DFT results

a-InGaZnO4, O atom (bonded to 2 In and 2 Ga; 3.05 Å from the defect) at interstitial H (charge -1; as H on metal; nearest metals Ga at 1.6 Å, Zn at 2.9 Å, Ga at 3.2 Å, In at 3.2 Å and Ga at 3.3 Å) / r2SCAN (remark: not checked against measurements; a learned potential made the glass; usually not the lowest form at this charge; without the cell's charged background, about 0.2 eV higher per unit of positive charge; with the core hole its sign may differ) / initial-state O 1s binding-energy shift (relative to its element's mean in the defect-free film) 0.33 eV / initial-state O 1s binding-energy shift (relative to the same atom without the defect) -0.27 eV